Calculated properties

With r²SCAN, we obtain for Hg₃STe₂ (space group P3m1) an average volume per atom of 32.2 Å³/atom.